Simulation summary

ωB97M(2)//PBE0-D3(BJ) run on gas-phase reaction Si(SiMe3)4 → Si(SiMe3)3 + SiMe3 finished: BDE_298 = 329.2 kJ/mol
r2SCAN-D4//PBE0-D3(BJ) run on gas-phase reaction Pd(C5Me5)2 → Pd(C5Me5) + C5Me5 (remark: not checked against measurements; a ground state's spin is unsure) finished: BDE_298 = 262.2 kJ/mol
ωB97M-V//PBE0-D3(BJ) run on gas-phase reaction Mo(OiPr)5 → Mo(OiPr)4 + OiPr (remark: not checked against measurements; a ground state's spin is unsure) finished: BDE_298 = 301.4 kJ/mol, Gibbs free energy of reaction at 298 K and 1 bar = 239 kJ/mol, Gibbs free energy of reaction at 500 K and 1 bar = 196 kJ/mol, Gibbs free energy of reaction at 700 K and 1 bar = 153 kJ/mol
ωB97M(2)//PBE0-D3(BJ) run on gas-phase reaction MgCp(NEtMe) → MgCp + NEtMe (remark: not checked against measurements) finished: BDE_298 = 282.0 kJ/mol
CCSD(T)//PBE0-D3(BJ) run on gas-phase reaction Os(CO)4 → Os(CO)3 + CO finished: BDE_298 = 186.7 kJ/mol
ωB97M-V//PBE0-D3(BJ) run on gas-phase reaction CaMe2 → CaMe + Me (remark: not checked against measurements) finished: BDE_298 = 221.1 kJ/mol, Gibbs free energy of reaction at 298 K and 1 bar = 187 kJ/mol, Gibbs free energy of reaction at 500 K and 1 bar = 161 kJ/mol, Gibbs free energy of reaction at 700 K and 1 bar = 135 kJ/mol
r2SCAN-D4//PBE0-D3(BJ) run on gas-phase reaction Zr(NMe2)4(NH2Me) → Zr(NMe2)4 + MeNH2 (remark: not checked against measurements) finished: BDE_298 = 50.2 kJ/mol
CCSD(T)//PBE0-D3(BJ) run on gas-phase reaction MgCl(OiPr) → MgCl + OiPr (remark: not checked against measurements) finished: BDE_298 = 408.0 kJ/mol
ωB97M(2)//PBE0-D3(BJ) run on the gas-phase reaction MgCpI → MgCp + I (remark: not checked against measurements) finished: BDE_298 = 335.8 kJ/mol
ωB97M-V//PBE0-D3(BJ) run on gas-phase reaction AlH3(py) → AlH3 + pyridine, py: pyridine (remark: this method missed its lab check) finished: BDE_298 = 124.2 kJ/mol, Gibbs free energy of reaction at 298 K and 1 bar = 87 kJ/mol, Gibbs free energy of reaction at 500 K and 1 bar = 61 kJ/mol, Gibbs free energy of reaction at 700 K and 1 bar = 35 kJ/mol
CCSD(T)//PBE0-D3(BJ) run on gas-phase reaction InH2(OiPr) → InH(OiPr) + H (remark: not checked against measurements) finished: BDE_298 = 292.1 kJ/mol
ωB97M(2)//PBE0-D3(BJ) run on the gas-phase reaction Hf(SiMe3)(NMe2)3 → Hf(NMe2)3 + SiMe3 (remark: not checked against measurements) finished: BDE_298 = 290.7 kJ/mol
ωB97M(2)//PBE0-D3(BJ) run on gas-phase reaction Ti(NMe2)2(OiPr)2 → Ti(NMe2)2(OiPr) + OiPr (remark: not checked against measurements) finished: BDE_298 = 441.7 kJ/mol
ωB97M-V//PBE0-D3(BJ) in PySCF run on gas-phase reaction SeHBr → SeH + Br finished: BDE_298 = 199.6 kJ/mol
ωB97M(2)//PBE0-D3(BJ) run on gas-phase reaction NbCl5(OH2) → NbCl5 + H2O (remark: not checked against measurements) finished: BDE_298 = 65.0 kJ/mol
ωB97M-V//PBE0-D3(BJ) run on the gas-phase reaction BMe(OH)2 → B(OH)2 + Me (remark: not checked against measurements) finished: BDE_298 = 447.5 kJ/mol, Gibbs free energy of reaction at 298 K and 1 bar = 403 kJ/mol, Gibbs free energy of reaction at 500 K and 1 bar = 371 kJ/mol, Gibbs free energy of reaction at 700 K and 1 bar = 339 kJ/mol
r2SCAN-D4//PBE0-D3(BJ) run on gas-phase reaction MoO2Cl2(NH3) → MoO2Cl2 + NH3 (remark: this method missed its lab check) finished: BDE_298 = 66.1 kJ/mol
CCSD(T)//PBE0-D3(BJ) run on the gas-phase reaction SiMe2F2 → SiMeF2 + Me finished: BDE_298 = 408.9 kJ/mol
PBE0-D3(BJ) run on gas-phase reaction HfCl(OMe)3 → Hf(OMe)3 + Cl (remark: not checked against measurements) finished: BDE_298 = 512.4 kJ/mol, reaction entropy change at 298 K, 1 bar = 171 J/(mol K)
ωB97M(2)//PBE0-D3(BJ) run on gas-phase reaction MoCl5(C2H4) → MoCl5 + C2H4 (remark: this method missed its lab check) finished: BDE_298 = 27.6 kJ/mol
r2SCAN-D4//PBE0-D3(BJ) run on the gas-phase reaction Ta(NMe2)5 → Ta(NMe2)4 + NMe2 (remark: not checked against measurements) finished: BDE_298 = 273.4 kJ/mol
CCSD(T)//PBE0-D3(BJ) run on gas-phase reaction SnMe2Cl2 → SnMeCl2 + Me finished: BDE_298 = 288.5 kJ/mol
CCSD(T)//PBE0-D3(BJ) run on gas-phase reaction Te(SMe)2 → Te(SMe) + SMe (remark: not checked against measurements) finished: BDE_298 = 206.6 kJ/mol
PBE0-D3(BJ) run on gas-phase reaction Cu(OAc)2 → Cu(OAc) + OAc (remark: not checked against measurements) finished: BDE_298 = 350.8 kJ/mol, reaction entropy change at 298 K, 1 bar = 192 J/(mol K)